An Ir_Mg center in tetragonal magnesium difluoride was studied in DD-RSH-CAM (remark: a further charge may be stable), where its q_min (lowest stable charge state) equals -4 e.